{"formula": "nickel adatom on zinc (0001)", "xc": "r2SCAN+rVV10", "remark": "the adatom is partly embedded, or the surface buckles under it", "shortest adatom–Zn bond length at the global-minimum site [Å]": 2.16, "Δz from the clean surface's topmost atom, at the most stable binding site [Å]": 1.18, "Bader charge at the preferred adsorption site [e]": -0.23, "abs(ms) of the adatom from Hirshfeld partitioning, lowest-energy adsorption site [μ_B]": 0.00}